Calculated properties

[DFT-HSE06] beta-Si3N4 (P63/m), Tc on Si's site, charge +2, spin 1/2, about Cs symmetry, nucleus: Tc with 4 N at 1.82 to 1.85 Å, part of the defect and with the most spin (remark: transition-metal guests' couplings missed their lab check; the orbital term is left out, and may be large): smallest-magnitude principal value of the ⁹⁹Tc hyperfine tensor = -42.0 MHz, middle-magnitude principal component of the technetium-99 hyperfine interaction = -326 MHz, largest-magnitude principal value of the ⁹⁹Tc hyperfine tensor = -399 MHz, ⁹⁹Tc isotropic HFCC from core polarisation alone = -70.3 MHz
[rev-vdW-DF2//r²SCAN+rVV10] GaN(0001), with NH2 on three in four of the top Ga atoms and NH3 on the rest, after replacing 1.0 NH2 per nm² by Br, 1.05 nm² cell (remark: the polar slab has an unscreened field): vacuum-level shift ΔE_vac from the unmodified surface, with the slab-interior potential as reference = 0.33 eV
[harmonic transition-state theory on rev-vdW-DF2] breakup of surface-bound Ru(CH2CHCHCH2)(CO)3 into adsorbed Ru(CH2CHCHCH2)(CO)2 and CO fragments on the (0001) face of ruthenium already carrying 1.9 CH2CHCHCH2 per square nanometer, 1.59 nm² cell (remark: this method missed its lab check on clean surfaces' barriers; a ligand is bound by another atom than usual; may be too fast, as any rise to the separated fragments isn't counted): log10 of the forward rate coefficient in s⁻¹ at 200 °C = 7.9, log10 of the forward rate coefficient in s⁻¹ at 300 °C = 8.8, log10 of the forward rate coefficient in s⁻¹ at 400 °C = 9.5
[RPBE ΔSCF on r²SCAN+rVV10 geometries] pristine Pt(111), Cl atom (bonded to 3 Pt of the surface; one of 2 alike) of the adsorbed product of the step WCl4* → WCl3* + Cl* (earlier: WCl5 dissociates at its bond to Cl), coverage 0.94 per nm² (remark: not checked against measurements; the program warned about the relaxation's electronic state; the product may have lower forms): Cl 2p3/2 BE shift (after adding the work function of the surface without adsorbates, reference: Cl attached to H in HCl vapor) = -3.46 eV
[ωB97X-D3(BJ)] pre-reactive complex for gas-phase ligand exchange between RhCl3 and SiH2Cl2 to form RhHCl2 and SiHCl3, singlet: length of the additional Rh-Si bond between the two reactants = 2.43 Å, bond order (Mayer) of the additional Rh···Si bonding interaction between the reactants = 0.47, length of the additional Rh-Cl bond between the two reactants = 2.54 Å, bond order (Mayer) of the additional Rh···Cl bonding interaction between the reactants = 0.35, Σq_Hirshfeld (atoms of reactant 1) = -0.22 e
[HSE06 ΔSCF on r²SCAN+rVV10 geometries] Si(100)-(2×1):H,OH with one of each on every dimer and all OH along the same edge of the row, O atom (bonded to C and Ti; one of 4 alike) of intact adsorbed Ti(OMe)4, coverage 0.85 per nm² (remark: not checked against measurements; the surface is metastable, as it has a lower form; at best metastable, as a reacted form is lower): core-level O 1s binding-energy shift (relative to O bonded to C and Ti in gaseous Ti(OMe)4) = -1.23 eV
[harmonic transition-state theory on r²SCAN+rVV10//rev-vdW-DF2] reaction Ni(CH3CH(CH3)NCHCHNC(CH3)CH3)(iPr-dad)* → Ni(iPr-dad)* + CH3CH(CH3)NCHCHNC(CH3)CH3* on Ni/Si-terminated NiSi(010) (axes b < a < c), iPr-dad: 1,4-diisopropyl-1,4-diazabutadiene (remark: the same calculation in rev-vdW-DF2 missed its lab check on barriers; the surface itself rearranges): log10 of the reverse rate constant in s⁻¹ at 300 °C, per site at unit coverages = -10.1
[B3LYP-D4/C-PCM with no outer waters] aqueous [Cu(C6H8N3O2)(H2O)] complex, distorted trigonal planar, singlet, ligand bound by 1 amine N and 1 ring N, protonated at ring N; ligand, in any protonation state: L-histidinate: length of the O–H bond to the most positive H atom = 0.971 Å, zero point energy E_ZP = 457.9 kJ mol⁻¹, coordination number of Cu = 3
[DFT-r2SCAN] BeTe(111) surface (F-43m), 19.6 Å slab, with a stepped cut in a cell of 8.01 × 8.01 Å at 60°, on one of the slab's two faces, for the Te atom 0.83 Å below the outermost atom (remark: may depend on the slab's thickness): Bader charge = -1.50 e, shortest tellurium-beryllium distance = 2.394 Å
[transition-state theory with Eckart tunneling on r²SCAN-D4//ωB97X-D3(BJ)] gas-phase formation of WH2F4 and HF from WHF5 and H2 by protonolysis (remark: the same calculation in ωB97M-V missed its lab check on rates): log10 of the high-pressure-limit rate constant (cm³ molecule⁻¹ s⁻¹) at 100 °C = -27.2, log10 of the high-pressure-limit rate constant (cm³ molecule⁻¹ s⁻¹) at 200 °C = -24.1, log10 of the high-pressure-limit rate constant (cm³ molecule⁻¹ s⁻¹) at 300 °C = -22.0, log10 of the high-pressure-limit rate constant (cm³ molecule⁻¹ s⁻¹) at 400 °C = -20.6
[r²SCAN+rVV10//rev-vdW-DF2] reaction Mo((CH3)3CN)2(N(CH3)2)2* → Mo(CH3C(CH2)(CH3)N)((CH3)3CN)(N(CH3)2)2* + H* on Mo/Si-terminated tetragonal MoSi2(110) (remark: the same calculation in rev-vdW-DF2 missed its lab check): activation energy from the adsorbed reactant = 0.95 eV, transition-state energy referenced to the vapor-phase reactant = -2.36 eV
[r²SCAN+rVV10] pyridine adsorbed on bare TaC(100), coverage 0.78 per nm², intact: net Bader charge of the adsorbate = -0.06 e, ΔΦ_ads = -0.84 eV